Computed values

With ωB97M-V/SMD//B3LYP-D4, we obtain for the aqueous cleavage of the Ge-O bond of GeF3-OSiH3 (a cluster model of SiGe's oxide) by HF2⁻ (3 further explicit waters, etchant at 1 mol/L, associative path) (remark: this method missed its lab check) a Gibbs energy barrier at 25 °C (largest rise from the reactants or any minimum reached first) of 46.7 kJ/mol and a log10 of the Eyring rate per bond in s⁻¹ (25 °C, 1 mol/L of etchant) of 4.6.
Calculations on Ge–H cleavage of Ge(GeH3)3-H by OH⁻ (germanium cluster model, aqueous) (with 3 extra water molecules treated explicitly, 1 mol L⁻¹ etchant, direct pathway involving no adduct) with PBE0-D3(BJ)/SMD//B3LYP-D4 (remark: this method missed its lab check; rough, as its top isn't a saddle; ωB97M-V's barriers for Ge and SiGe are far above those from measured etch rates) yield a Gibbs energy barrier at 25 °C (largest rise from the reactants or any minimum reached first) of 130.8 kJ/mol and a log10 of the Eyring rate per bond in s⁻¹ (25 °C, 1 mol/L of etchant) of -10.1.
Calculations on the aqueous cleavage of the Hf-O bond of Hf(OH)3-OTi(OH)3 (a cluster model of doped or mixed HfO2) by H2O2 (keeping its O-O bond) (3 additional explicit waters, etchant concentration 1 mol/L, via initial coordination of the entering group to the metal) with LC-ωPBE-D3(BJ)/SMD//B3LYP-D4 (remark: this method missed its lab check; the metal has fewer neighbors than in many solids, so may react far more easily than its film; the metal may hold too few waters; ωB97M-V's barriers on metals are below measured ones; forms with a further bridge, which can be much lower, were left out) yield a Gibbs energy barrier at 25 °C (largest rise from the reactants or any minimum reached first, even off the path) of 69.1 kJ/mol and a log10 of the Eyring rate per bond in s⁻¹ (25 °C, 1 mol/L of etchant) of 0.7.
Calculations on the aqueous cleavage of the Si-H bond of Si-H on the dimer of a nine-atom cage cut from Si(100) and capped with H (a cluster model of silicon) by F⁻ (microsolvated by 3 extra waters, 1 mol/L etchant, associative route) with ωB97M-V/SMD//B3LYP-D4 (remark: this method missed its lab check; B3LYP-D4 and ωB97M-V disagree, so the saddle may be misplaced; a lower path may exist) yield a Gibbs energy barrier at 25 °C (largest rise from the reactants or any minimum reached first) of 146.6 kJ/mol, a log10 of the Eyring rate per bond in s⁻¹ (25 °C, 1 mol/L of etchant) of -12.9 and a log10 of the second-order Eyring rate constant per bond in L mol⁻¹ s⁻¹ (25 °C, dilute limit) of -12.9.
With r2SCAN-D4/SMD//B3LYP-D4, we obtain for aqueous-phase silicon–nitrogen bond hydrolysis assisted by HF in silicon nitride modeled as the Si(NHSiH3)2(OH)-NHSiH3 cluster (microsolvated by 3 extra waters, 1 mol/L etchant, associative route) (remark: this method missed its lab check; ωB97M-V's Si-N barriers are far below those from measured etch rates) a Gibbs energy barrier at 25 °C (largest rise from the reactants or any minimum reached first) of 60.5 kJ/mol and a log10 of the Eyring rate per bond in s⁻¹ (25 °C, 1 mol/L of etchant) of 2.2.
With ωB97M-V/C-PCM//B3LYP-D4, we obtain for aqueous peracetic acid oxidation of the Ge-Si bond in a Ge(OSiH3)(SiH3)2-SiH3 cluster representing SiGe with a native oxide layer (3 additional explicit water molecules, 1 M etchant, single-step oxidation, alternative to the lowest pathway found) (remark: this method missed its lab check; ωB97M-V's barriers for Ge and SiGe are far above those from measured etch rates) a Gibbs energy barrier at 25 °C (largest rise from the reactants or any minimum reached first) of 112.9 kJ/mol.
Calculations on the attack of water that breaks the Si–Si bond of the SiGe cluster model Si(GeH3)(SiH3)(OH)-SiH3 in the aqueous phase (model with 3 extra explicit waters, reacting directly in pure water without forming an adduct) with r2SCAN-D4/SMD//B3LYP-D4 (remark: this method missed its lab check) yield a Gibbs energy barrier at 25 °C (largest rise from the reactants or any minimum reached first) of 107.3 kJ/mol and a log10 of the Eyring rate per bond in s⁻¹ (25 °C, in pure water) of -6.0.
With ωB97M-V/C-PCM//B3LYP-D4, we obtain for Si–Ge bond cleavage in Si(GeH3)(OH)2-GeH3 (SiGe cluster model) by OH⁻ and N(CH3)4⁺ in aqueous solution (with 3 extra water molecules treated explicitly, 1 mol L⁻¹ preassembled etchant, via an associative pathway) (remark: this method missed its lab check; ωB97M-V's barriers for Ge and SiGe are far above those from measured etch rates) a Gibbs energy barrier at 25 °C (largest rise from the reactants or any minimum reached first) of 53.4 kJ/mol and a log10 of the Eyring rate per bond in s⁻¹ (25 °C, 1 mol/L of preassociated etchant) of 3.4.